Computed values

| Crystal | Case | Functional | Remark | ⁶⁷Zn quadrupole coupling constant (C_Q) [MHz] | Asymmetry η<sub>Q</sub> of the quadrupole coupling tensor |
|---|---|---|---|---|---|
| amorphous InGaZnO<sub>4</sub> | Zn atom (bonded to 4 O; to 5 O without the defect; 3.59 Å from the defect) at an O vacancy holding two H (charge +2; as one H on metal and a hydroxyl; the missing O was bonded to 3 In; nearest metals In at 2.0 Å, In at 2.1 Å, In at 2.3 Å, Zn at 3.1 Å and In at 3.2 Å) | DFT (r2SCAN) | such values missed their lab check; a learned potential made the glass | -23.6 | 0.49 |